Simulation summary

+1%-strained GaAs with one Tl atom knocked off its site by PBEsol Born-Oppenheimer dynamics -> TDE 7.67 eV
+1%-strained GaAs with one Ga atom knocked off its site by VASP (LDA) -> TDE 7.57 eV, barrier for return to the original site 0.318 eV, volume change due to lattice relaxation around the pair -1.10 Å³
+1%-strained InP with one Hg atom knocked off its site by VASP (LDA) -> TDE 7.42 eV, electron threshold energy for knock-on displacement 466 keV, barrier for return to the original site 0.234 eV, volume change due to lattice relaxation around the pair -6.79 Å³
+0.2%-strained AlP with one Cd atom knocked off its site by PBEsol Born-Oppenheimer dynamics -> TDE 6.80 eV
−2%-strained AlAs with one Hg atom knocked off its site by VASP (LDA) -> TDE 9.23 eV, barrier for return to the original site 0.223 eV, volume change due to lattice relaxation around the pair -10.3 Å³
+1%-strained GaAs with one Al atom knocked off its site by our DFT code (PBE, frozen lattice) -> TDE 7.43 eV, electron threshold energy for knock-on displacement 84.4 keV, formation energy of the Frenkel defect 6.26 eV, barrier for return to the original site 1.17 eV
germanium ejected from its site in the SiC lattice by PBEsol Born-Oppenheimer dynamics -> TDE 21.9 eV
Hg knocked out of GaP at +2% strain by VASP (LDA) -> TDE 9.27 eV, electron threshold energy for knock-on displacement 551 keV, formation energy of the Frenkel defect 4.92 eV, volume change due to lattice relaxation around the pair -0.345 Å³
+1%-strained InSb with one Sn atom knocked off its site by VASP (LDA) -> TDE 6.68 eV, electron threshold energy for knock-on displacement 283 keV, barrier for return to the original site 0.652 eV, volume change due to lattice relaxation around the pair -17.8 Å³
thallium ejected from its site in the InSb lattice by our DFT code (PBE, frozen lattice) -> TDE 6.09 eV, electron threshold energy for knock-on displacement 406 keV, formation energy of the Frenkel defect 4.26 eV, barrier for return to the original site 1.83 eV